Calculated properties

TiPbO3 (space group P2/c, monoclinic)
functional: DFT (r2SCAN)
mh at 10° to the (100) plane normal: 0.59 m0
hole effective mass along b: 2.2 m0
hole eff. mass (10° from c): 2.3 m0

Ca2Ir2Sn (space group Immm)
functional: DFT (r2SCAN)
NN Ir–Ir separation: 2.48 angstrom
NN Ir–Sn separation: 2.69 angstrom
NN Ca–Ir separation: 3.07 angstrom

PtNi2Y2 (space group Immm, orthorhombic)
functional: DFT (r2SCAN)
NN Ni–Ni separation: 2.37 angstrom
NN Ni–Pt separation: 2.58 angstrom
NN Y–Ni separation: 2.77 angstrom

Cu3GeSeS3 (space group Cm, monoclinic)
functional: DFT (r2SCAN)
real relative permittivity (n² − k²) at 633 nm: 7.0
optical dielectric constant (imaginary part, 633 nm): 3.1

Rh3PdTe6 (space group R3, rhombohedral)
functional: DFT (r2SCAN)
volume-normalised absorption cross-section of a small spherical particle in water over 400–700 nm: 13 μm²/μm³
volume-normalised absorption cross-section of a small spherical particle in water over 700–1350 nm: 5.8 μm²/μm³

IrLiSb (space group P4/nmm, tetragonal)
functional: DFT (r2SCAN)
volume-normalised absorption cross-section of a small spherical particle in water over 400–700 nm: 17 μm²/μm³
volume-normalised absorption cross-section of a small spherical particle in water over 700–1350 nm: 7.6 μm²/μm³

InRb6P3 (space group P1, triclinic)
functional: r²SCAN+rVV10
average atomic basin volume of rubidium from Bader analysis: 31.0 Å³
average atomic basin volume of indium from Bader analysis: 29.4 Å³
average atomic basin volume of phosphorus from Bader analysis: 46.9 Å³

ZnAg2MgSr2 (space group Ibam, orthorhombic)
functional: DFT (r2SCAN)
orbital-resolved DOS at EF for Sr 4d (eV⁻¹ per Sr atom): 0.85
orbital-resolved DOS at EF for Ag 4d (eV⁻¹ per Ag atom): 0.032
orbital-resolved DOS at EF for Zn 3d (eV⁻¹ per Zn atom): 0.004